DFT results

[detailed balance with unit sticking on rev-vdW-DF2] C₆H₆* on Ru(0001) (remark: this method missed its lab check on binding energies): desorption rate constant at 200 °C, log10(k/s⁻¹) = -9.6, desorption rate constant at 300 °C, log10(k/s⁻¹) = -5.1, desorption rate constant at 400 °C, log10(k/s⁻¹) = -1.9
[detailed balance with unit sticking on RPBE//rev-vdW-DF2] Al(N(CH₃)₂)Cl₂ adspecies on the (110) surface of Al/Ni-terminated NiAl (remark: the same calculation in rev-vdW-DF2 missed its lab check on binding energies): desorption rate constant at 200 °C, log10(k/s⁻¹) = 9.2, desorption rate constant at 300 °C, log10(k/s⁻¹) = 10.7, desorption rate constant at 400 °C, log10(k/s⁻¹) = 11.7
[detailed balance with unit sticking on rev-vdW-DF2] BH₂OCH(CH₂N(CH₃)₂)(CH₃) on Ni(111) (remark: this method missed its lab check on binding energies): desorption rate constant at 200 °C, log10(k/s⁻¹) = -0.9, desorption rate constant at 300 °C, log10(k/s⁻¹) = 2.4, desorption rate constant at 400 °C, log10(k/s⁻¹) = 4.6
[detailed balance with unit sticking on r²SCAN+rVV10//rev-vdW-DF2] C2H6 adsorbed on Si-terminated tetragonal WSi2(112) (remark: the same calculation in rev-vdW-DF2 missed its lab check on binding energies): desorption rate constant at 200 °C, log10(k/s⁻¹) = 11.7, desorption rate constant at 300 °C, log10(k/s⁻¹) = 12.0, desorption rate constant at 400 °C, log10(k/s⁻¹) = 12.1
[detailed balance with unit sticking on r²SCAN+rVV10//rev-vdW-DF2] SiCl₃N(CH₃)₂/C49-TiSi₂(021) (Si-terminated, a < c < b) (remark: the same calculation in rev-vdW-DF2 missed its lab check on binding energies): desorption rate constant at 200 °C, log10(k/s⁻¹) = 10.9, desorption rate constant at 300 °C, log10(k/s⁻¹) = 12.0, desorption rate constant at 400 °C, log10(k/s⁻¹) = 12.8
[detailed balance with unit sticking on optB88-vdW//rev-vdW-DF2] Si-terminated hexagonal MoSi₂(101̄1) with adsorbed SiHBr₃ (remark: the same calculation in rev-vdW-DF2 missed its lab check on binding energies): desorption rate constant at 200 °C, log10(k/s⁻¹) = 10.7, desorption rate constant at 300 °C, log10(k/s⁻¹) = 11.7, desorption rate constant at 400 °C, log10(k/s⁻¹) = 12.3
[detailed balance with unit sticking on r²SCAN+rVV10//rev-vdW-DF2] cyclo[C(CH₂CH₃)CH₂CH₂CH₂CH]/δ-Ni₂Si(100), Ni-terminated (axes b < a < c) (remark: the same calculation in rev-vdW-DF2 missed its lab check on binding energies): desorption rate constant at 200 °C, log10(k/s⁻¹) = -1.4, desorption rate constant at 300 °C, log10(k/s⁻¹) = 2.1, desorption rate constant at 400 °C, log10(k/s⁻¹) = 4.4
[detailed balance with unit sticking on optB88-vdW//rev-vdW-DF2] atomic F adsorbed on Al-terminated Al3Ti(110) (remark: the same calculation in rev-vdW-DF2 missed its lab check on binding energies): desorption rate constant at 200 °C, log10(k/s⁻¹) = -42.5, desorption rate constant at 300 °C, log10(k/s⁻¹) = -32.5, desorption rate constant at 400 °C, log10(k/s⁻¹) = -25.5
[detailed balance with unit sticking on RPBE//rev-vdW-DF2] MoO₂F₂* on Mo(110) (remark: the same calculation in rev-vdW-DF2 missed its lab check on binding energies): desorption rate constant at 200 °C, log10(k/s⁻¹) = -8.3, desorption rate constant at 300 °C, log10(k/s⁻¹) = -3.8, desorption rate constant at 400 °C, log10(k/s⁻¹) = -0.7
[detailed balance with unit sticking on r²SCAN+rVV10//rev-vdW-DF2] CH₃C(NH)NH₂* on Al/Co-terminated CoAl(110) (remark: the same calculation in rev-vdW-DF2 missed its lab check on binding energies; the slab's lower magnetic state isn't used): desorption rate constant at 200 °C, log10(k/s⁻¹) = -2.8, desorption rate constant at 300 °C, log10(k/s⁻¹) = 1.0, desorption rate constant at 400 °C, log10(k/s⁻¹) = 3.7
[detailed balance with unit sticking on rev-vdW-DF2] WBr₄* on W(110) (remark: this method missed its lab check on binding energies; some starts fell apart, so it may be short-lived): desorption rate constant at 200 °C, log10(k/s⁻¹) = -43.3, desorption rate constant at 300 °C, log10(k/s⁻¹) = -32.6, desorption rate constant at 400 °C, log10(k/s⁻¹) = -25.1
[detailed balance with unit sticking on rev-vdW-DF2] RuI₃ on CsCl-type RuSi(110) terminated by both Ru and Si (remark: this method missed its lab check on binding energies): desorption rate constant at 200 °C, log10(k/s⁻¹) = -38.2, desorption rate constant at 300 °C, log10(k/s⁻¹) = -28.2, desorption rate constant at 400 °C, log10(k/s⁻¹) = -21.2
[detailed balance with unit sticking on r²SCAN+rVV10//rev-vdW-DF2] CH₃NH₂ adsorbate on the mixed molybdenum/nitrogen termination of beta-Mo₂N(001) (remark: the same calculation in rev-vdW-DF2 missed its lab check on binding energies): desorption rate constant at 200 °C, log10(k/s⁻¹) = 1.0, desorption rate constant at 300 °C, log10(k/s⁻¹) = 3.7, desorption rate constant at 400 °C, log10(k/s⁻¹) = 5.6
[detailed balance with unit sticking on rev-vdW-DF2] AlCp adsorbed on Al-terminated RuAl(100) (remark: this method missed its lab check on binding energies): desorption rate constant at 200 °C, log10(k/s⁻¹) = 6.9, desorption rate constant at 300 °C, log10(k/s⁻¹) = 8.4, desorption rate constant at 400 °C, log10(k/s⁻¹) = 9.3
[detailed balance with unit sticking on r²SCAN+rVV10//rev-vdW-DF2] RhH(CO)₄* on Rh(111) (remark: the same calculation in rev-vdW-DF2 missed its lab check on binding energies; a bond is so stretched that an adsorbate may be little more than its pieces; some starts fell apart, so it may be short-lived; the slab's lower magnetic state isn't used): desorption rate constant at 200 °C, log10(k/s⁻¹) = -28.3, desorption rate constant at 300 °C, log10(k/s⁻¹) = -20.1, desorption rate constant at 400 °C, log10(k/s⁻¹) = -14.5
[detailed balance with unit sticking on optB88-vdW//rev-vdW-DF2] PF₃ adspecies on the Si termination of Mo₃Si(110) (remark: the same calculation in rev-vdW-DF2 missed its lab check on binding energies): desorption rate constant at 200 °C, log10(k/s⁻¹) = 2.3, desorption rate constant at 300 °C, log10(k/s⁻¹) = 4.7, desorption rate constant at 400 °C, log10(k/s⁻¹) = 6.4
[detailed balance with unit sticking on optB88-vdW//rev-vdW-DF2] CH₄ adsorbed on the N termination of epsilon-TaN(101̄1) (remark: the same calculation in rev-vdW-DF2 missed its lab check on binding energies): desorption rate constant at 200 °C, log10(k/s⁻¹) = 9.9, desorption rate constant at 300 °C, log10(k/s⁻¹) = 10.6, desorption rate constant at 400 °C, log10(k/s⁻¹) = 11.1
[detailed balance with unit sticking on RPBE//rev-vdW-DF2] Al(CH₃CH(CH₂)CH₃)Br₂ adspecies on the (111) surface of Al/Sc-terminated Al₃Sc (remark: the same calculation in rev-vdW-DF2 missed its lab check on binding energies): desorption rate constant at 200 °C, log10(k/s⁻¹) = 10.3, desorption rate constant at 300 °C, log10(k/s⁻¹) = 11.6, desorption rate constant at 400 °C, log10(k/s⁻¹) = 12.4
[detailed balance with unit sticking on rev-vdW-DF2] O₂* on Al/Rh-terminated RhAl(110) (remark: this method missed its lab check on binding energies; some starts fell apart, so it may be short-lived): desorption rate constant at 200 °C, log10(k/s⁻¹) = 0.8, desorption rate constant at 300 °C, log10(k/s⁻¹) = 3.5, desorption rate constant at 400 °C, log10(k/s⁻¹) = 5.4
[detailed balance with unit sticking on optB88-vdW//rev-vdW-DF2] cod adsorbed on Al/Ir-terminated IrAl(110), cod: 1,5-cyclooctadiene (remark: the same calculation in rev-vdW-DF2 missed its lab check on binding energies): desorption rate constant at 200 °C, log10(k/s⁻¹) = 1.8, desorption rate constant at 300 °C, log10(k/s⁻¹) = 4.8, desorption rate constant at 400 °C, log10(k/s⁻¹) = 6.9
[detailed balance with unit sticking on optB88-vdW//rev-vdW-DF2] HCl adspecies on the Si termination of Mo₅Si₃(110) (remark: the same calculation in rev-vdW-DF2 missed its lab check on binding energies): desorption rate constant at 200 °C, log10(k/s⁻¹) = 11.3, desorption rate constant at 300 °C, log10(k/s⁻¹) = 11.7, desorption rate constant at 400 °C, log10(k/s⁻¹) = 11.9
[detailed balance with unit sticking on rev-vdW-DF2] CO adspecies on the Si termination of NbSi₂(101̄2) (remark: this method missed its lab check on binding energies): desorption rate constant at 200 °C, log10(k/s⁻¹) = 1.3, desorption rate constant at 300 °C, log10(k/s⁻¹) = 3.7, desorption rate constant at 400 °C, log10(k/s⁻¹) = 5.4
[detailed balance with unit sticking on r²SCAN+rVV10//rev-vdW-DF2] NH₃* on Ir(211) (remark: the same calculation in rev-vdW-DF2 missed its lab check on binding energies): desorption rate constant at 200 °C, log10(k/s⁻¹) = -0.8, desorption rate constant at 300 °C, log10(k/s⁻¹) = 2.0, desorption rate constant at 400 °C, log10(k/s⁻¹) = 3.9
[detailed balance with unit sticking on r²SCAN+rVV10//rev-vdW-DF2] CH3C(NH)NH2 adsorbed on Co(0001) (remark: the same calculation in rev-vdW-DF2 missed its lab check on binding energies): desorption rate constant at 200 °C, log10(k/s⁻¹) = 1.9, desorption rate constant at 300 °C, log10(k/s⁻¹) = 4.8, desorption rate constant at 400 °C, log10(k/s⁻¹) = 6.9